Simulation summary

[r2SCAN+rVV10//rev-vdW-DF2] reaction Ru(Me-amd)2(CO)2(g) + Si2H6(g) → Ru(s) + 2 SiH3N(C(CH3)(NCH3))(CH3)(g) + 2 CO(g), Me-amd: N,N'-dimethylacetamidinate (remark: this method missed its lab check, putting depositions too far uphill): reaction energy from total electronic energies = 0.84 eV, Gibbs free energy of reaction at 200 °C and 1 bar partial pressure of each gas = -0.62 eV, Gibbs free energy of reaction at 300 °C and 1 bar partial pressure of each gas = -0.91 eV, Gibbs free energy of reaction at 400 °C and 1 bar partial pressure of each gas = -1.19 eV
[r2SCAN-D4//ωB97X-D3(BJ)] gas-phase silylation Cu(acac)2 + Si2H6 → Cu(SiH3)(acac) + SiH3OC(CH3)(CHC(CH3)(O)), acac: acetylacetonate (remark: not checked against measurements): heat of reaction ΔH at 298 K = 88.6 kJ/mol
[transition-state theory on r2SCAN+rVV10] bare cobalt(0001), reaction aniline → C6H6N* + H* (by C-H scission), 10 Pa gas pressure, 0.84 nm² cell (remark: this method missed its lab check on sticking probabilities; with estimated vibrations): log10 of the prefactor of the reaction from the adsorbed state in s⁻¹ at 250 °C = 13.5, log10[k(250 °C)/s⁻¹] for the adsorbed precursor state reacting = 3.6
[RPBE] SiH2 adsorbed on bare RuAl(110), coverage 1.00 per nm², reacted: split into SiH (on Ru) and H (on Ru), 1 Si-H bond opened (remark: the same calculation in r2SCAN+rVV10 missed its lab check; other products may be lower): reactive adsorption energy relative to the gas-phase molecule (negative = exothermic) = -4.23 eV
[DD-r2SCAN] cubic Y2O3, pair made of interstitial H and N incorporated on the O sublattice (H_i–N_O), most stable configuration of each charge state (remark: the pair may not be bound; not checked against measurements): transition level ε(-2/0) measured from the VBM = 5.27 eV, rate of change with pressure of ET − EV for the (0/-2) level = 15 meV/GPa, ∂(E_CBM − ε(0/-2))/∂P = 14 meV/GPa
[HSE06] monoclinic HfO2, interstitial F (F_i), each chemical potential set to the energy per atom of the pure element (remark: a lower state may be missing; not checked against measurements): defect formation energy with EF halfway between the VBM and CBM = -1.20 eV, most stable charge state with the Fermi level at midgap = -1 e, E_f(q = -1, EF = E_VBM) = 1.65 eV
[HSE06-D3//r2SCAN+rVV10] SiHCl3 adsorbed on an amorphous Si3N4 surface carrying 4.3 NH2 and 4.3 NH groups per nm², 0.86 intact molecules per nm² (remark: not checked against measurements; one small patch, and a learned potential made the glass; the surface is metastable, as it has a lower form): adsorption energy, defined as E(adsorbate/surface) − E(surface) − E(free adsorbate) = -1.04 eV
[PBEsol] RuSi (ruthenium silicide) in #221, Si randomly substituted for Ru, c = 6.1/100 per lattice site, or 12% relative to Ru sites only (remark: many defects may have changed form on relaxing; not fully relaxed): rms displacement u_rms of atoms from their lattice sites = 0.27 Å, largest principal strain against the perfect crystal at equal volume (in any cell, uncertain by up to 2 points) = 0.8 %
[r2SCAN ΔSCF] amorphous In-Ga-Zn oxide (In:Ga:Zn = 3:2:1), Ga atom (neighbours O at 1.85, 1.89, 1.91 and 2.03 Å; H at 1.67 Å; nearest metal Ga at 2.79 Å; 1.67 Å from the defect) at an O vacancy holding one H (charge -1; as H on metal; the missing O was bonded to 2 In and 2 Ga; nearest metals Ga at 2.0 Å, In at 2.1 Å, In at 2.2 Å, Ga at 2.2 Å and In at 3.5 Å) (remark: not checked against measurements; a learned potential made the glass; metals trap two of the electrons, and in HSE06 such forms are almost never as stable as charge +1; without the cell's charged background, about 0.2 eV higher per unit of positive charge): Ga 2p XPS binding energy shift vs. the mean over Ga atoms in the defect-free film = -0.46 eV
[LAK on r2SCAN geometries] 4H-SiC (space group P6₃mc) with 1.56% of the Si atoms replaced by Bi (7.6×10²⁰ cm⁻³), neutral dopants periodically arranged on quasi-cubic sites (4 C neighbors, symmetry 3m), undoped lattice constants from r2SCAN, SOC omitted (remark: not checked against measurements; another form is close in energy, and other methods may prefer it; one dopant per cell can't show mixed charge states): host-band free-carrier density normalised to the dopant density = 0.00
[a collision-limit estimate on r2SCAN-D4//PBE0-D3(BJ)] gas-phase reaction TiCl(OiPr)3 → Ti(OiPr)3 + Cl (remark: not checked against measurements): log10(k∞,max/s⁻¹) at 200 °C = -31.6, log10(k∞,max/s⁻¹) at 300 °C = -22.9, log10(k∞,max/s⁻¹) at 400 °C = -16.8
[optB88-vdW//r2SCAN+rVV10] hydroxylated monoclinic ZrO2(-111), with 4.5 bridging OH per nm², reaction O-H* + Ru(tmm)(CO)3 → O-Ru(CO)3(tmm·H)* (Ru(tmm)(CO)3 = tricarbonyl(trimethylenemethane)ruthenium) at a full inhibitor layer of trimethoxy(propyl)silane (bound by Si(nPr)(OMe)3 + H* → SiC5H13O2* + CH4O; 2.3 per nm²), less one molecule per cell,, 1.33 nm² cell (remark: not checked against measurements): ΔE_rxn (separated reactants → adsorbed products) = -0.53 eV
[r2SCAN+rVV10] 180° ferroelectric domain wall lying in the (10-10) plane of wurtzite Al0.741Mg0.130Zr0.130N, zigzag IDB*, single disorder realization, 216 sites: average length of the bonds formed by Al within a ferroelectric domain = 1.905 Å, average length of the bonds formed by Mg within a ferroelectric domain = 2.061 Å, average length of the bonds formed by Zr within a ferroelectric domain = 2.071 Å, Al mean bond length (domain wall) = 1.899 Å, Mg mean bond length (domain wall) = 2.057 Å, Zr mean bond length (domain wall) = 2.098 Å
[r2SCAN on r2SCAN+rVV10 geometries] amorphous InGaZnO4 with 6.9 OH per nm², C atom (bonded to 3 H and C; one of 3 alike) of intact adsorbed AlEt3, coverage 0.86 per nm² (remark: one small patch, and a learned potential made the glass; the surface is metastable, as it has a lower form; at best metastable, as a reacted form is lower): C Bader charge (ground state) = -0.01 e, net Bader charge of the core-ionized carbon atom, core-hole charge included = -1.12 e, Bader electrons gained by the adsorbate upon core-hole creation (overestimates the charge transfer) = 0.06, highest minus lowest initial-state C 1s core-level shift (CLS) among like atoms = 0.15 eV
[ωB97M-V/SMD//B3LYP-D4 with no outer waters] aqueous conversion of [Ru(C4H5O6)(H2O)4]²⁺ (octahedral, doublet, ligand bound by 1 alcohol O and 1 carboxyl O, protonated at alcohol O and carboxyl O ×2) to [Ru(C4H5O6)(H2O)4]²⁺ (octahedral, doublet, ligand bound by 1 alcohol OH and 1 carboxyl O, protonated at alcohol O, carboxyl O and coordinated alcohol O), ligand, in any protonation state: L-tartrate (remark: not checked against measurements): standard Gibbs energy change at 25 °C = 7.9 kJ/mol
[HISS] interstitial H in amorphous In-Zn-O with an In/Zn atomic ratio of 2/1, average over sites (remark: a learned potential made the glass; not checked against measurements; leaves out levels buried in the valence band, so may be too shallow; some of its traps are shallow in r2SCAN, and may ionise in a larger cell): filled Kohn-Sham defect level relative to the conduction band minimum (charge -1, as a hydroxyl beside two trapped electrons) = -0.89 eV